DFT results

Calculations on CaAuZn2Si in I4mm (-3.6% uniaxial strain along [100]) with GGA-PBEsol yield a min. optical phonon freq. at Γ (imag. as negative) of 89.50 1/cm.
With r²SCAN, we obtain for Mg2CdZnTe4 in P-4m2 a static dielectric constant κ of 8.9.